Compound	Symmetry	Case	Theory	Remark	Result
a free-standing (010) film of 6 cation layers cut from polar orthorhombic (Pca21) Hf0.5Zr0.5O2	-	polar axis c, Hf and Zr in alternate planes, with 4 H2O taken up on each face per 27 Å² cell	r²SCAN+rVV10	this method missed its lab check; the bare film is only metastable	E_ads per H₂O on the clean slab (negative if exothermic) -1.342 eV
diamond(100)-(2×1), with one H on each dimer atom, after replacing 7.9 H per nm² by Cl	-	surface area of 1.01 nm² per cell	rev-vdW-DF2//r²SCAN+rVV10	r2SCAN+rVV10 missed its lab check on level shifts	E_vac(modified) − E_vac(unmodified), each relative to the potential deep in the slab 2.08 eV
Hf–O bond-breaking reaction of the HfO₂ model cluster Hf(OH)₃-OHf(OH)₃ with HO₂⁻ (O–O bond retained) in water	-	3 additional explicit water molecules, 1 M etchant, pathway in which the metal first binds the incoming group	ωB97M-V/C-PCM//B3LYP-D4	this method missed its lab check; the metal has fewer neighbors than in many solids, so may react far more easily than its film; the metal may hold too few waters; ωB97M-V's barriers on metals are below measured ones; forms with a further bridge, which can be much lower, were left out	Gibbs energy of activation at 25 °C taken as the largest increase from the reactants or any preceding minimum 48.0 kJ/mol; log10 k (Eyring, per bond, k in s⁻¹, 25 °C, 1 M etchant) 4.4
the transition state of the gas-phase protolysis MnCp2 + PH3 → Mn(PH2)Cp + CpH	-	sextet path	ωB97X-D3(BJ)	-	bond-forming H···C distance 1.38 Å; BO_Mayer(H–C) of the forming bond 0.45
bimolecular gas-phase exchange HfF₄ + GeH₄ → HfHF₃ + GeH₃F	-	-	collision-limit rate theory on ωB97M-V//ωB97X-D3(BJ)	not checked against measurements; no saddle was found, and the real rate may be far lower	log₁₀ of the upper-bound fraction of reactive collisions at 100 °C (infinite-pressure limit) -20.8; log₁₀ of the upper-bound fraction of reactive collisions at 200 °C (infinite-pressure limit) -16.1; log₁₀ of the upper-bound fraction of reactive collisions at 300 °C (infinite-pressure limit) -13.1; log₁₀ of the upper-bound fraction of reactive collisions at 400 °C (infinite-pressure limit) -11.0
rutile titanium dioxide	-	hydrogen interstitial defect paired with gallium on the titanium site (Hᵢ–Ga_Ti), charge -1, spin 1/2, about C1 symmetry, nucleus: Ga with 6 O at 1.94 to 2.03 Å, part of the defect, 3.5 Å from the atom with the most spin	r²SCAN on HSE06 geometries	the isotropic part lacks core polarization; in a test radical the isotropic part was over 25% off the all-electron value	Fermi contact term for ⁶⁹Ga 1.65 MHz; dipolar hyperfine coupling T(⁶⁹Ga) (A∥ = A_iso + 2T) 0.21 MHz
SiO₂ (amorphous, surface OH: 4.1 nm⁻²)	-	band of the torsion of OH bonded to Si (one mode per cell) at the reacting site after the step O-H* + HfCl4 → O-HfCl3* + HCl, in-plane cell area of 1.5 nm²	r²SCAN+rVV10	such values missed their lab check in r2SCAN+rVV10; one small patch, and a learned potential made the glass; the product may have lower forms; less sure, as it couples to atoms that were held	harmonic wavenumber 454 cm⁻¹; harmonic frequency ω of the deuterated analog (D for H) 340 cm⁻¹
the reaction MoH2(EtCp)2* → MoH2(cyclo[C(CH2CH2)CHCHCHCH])(EtCp)* + H* on Mo(110) precovered with 9.1 O per nm²	-	1.75 nm² cell	RPBE//rev-vdW-DF2	an adsorbate's ring lies on the surface, and has nearly left its metal	E_TS − E_IS, with the adsorbed reactant as initial state 1.45 eV
fluorinated ZnO(10-10) in the wurtzite structure, 11.9×10¹⁴ F/cm²	-	ligand transfer F* + Htfac → tfac* + HF (tfac = trifluoroacetylacetonate), which hands tfac to a top Zn atom (originally bonded to 4 F and 1 O), surface area of 1.34 nm² per cell	HSE06-D3(BJ)//r²SCAN+rVV10	not checked against measurements; the surface is metastable, as it has a lower form	adsorption energy E_ads prior to reaction, with negative values for exothermic adsorption -0.81 eV; ΔE_r from isolated reactants to desorbed products -0.35 eV; energy change from the separated reactants to the products as adsorbed, desorption not included -0.59 eV; ΔE_des of the gaseous product 0.24 eV; reaction energy ΔE = E(separated products) − E(separated reactants), lowest-energy surface structure found -0.30 eV
InP (indium phosphide)	F-43m	primary knock-on phosphorus atom, primary knock-on atom with 4 bonds to In, initial kinetic energy 15.7 eV, directed along [-0.08 -1 -0.75], 33° from head-on with a bonded neighbor, aimed 0.7 Å wide of the P atom 4.1 Å ahead, one 144-atom simulation at 0 K	HSE06 on r²SCAN geometries	not checked against measurements	trajectory's peak potential energy above that of the defect-free crystal 13.23 eV
gaseous SiHMe2Cl	-	name: chlorodimethylsilane	G0W0@ωB97X-D3(BJ)//ωB97X-D3(BJ)	-	E_B of occupied level 1 (numbered from the HOMO, degenerate levels grouped) 11.1 eV; E_B of occupied level 2 (numbered from the HOMO, degenerate levels grouped) 11.3 eV; E_B of occupied level 3 (numbered from the HOMO, degenerate levels grouped) 12.5 eV; E_B of occupied level 4 (numbered from the HOMO, degenerate levels grouped) 12.8 eV; E_B of occupied level 5 (numbered from the HOMO, degenerate levels grouped) 14.5 eV; E_B of occupied level 6 (numbered from the HOMO, degenerate levels grouped) 15.0 eV
TaP (tantalum phosphide)	I4₁md	unsupported (001) film with a thickness of 1.14 nm, made, 8 atomic planes, different top and bottom terminations (top: Ta), ordered array of 9 F adatoms per nm² on the upper surface, at 300 K, current flow in the poorer-conducting in-plane ⟨100⟩ direction	RPBE on rescaled r²SCAN geometries	not checked against measurements	G_ball/W (ΔE_F = -0.2 eV) 4.69 G₀/nm; G_ball/W (ΔE_F = -0.1 eV) 4.09 G₀/nm; G_ball/W (ΔE_F = +0.1 eV) 2.37 G₀/nm; G_ball/W (ΔE_F = +0.2 eV) 1.62 G₀/nm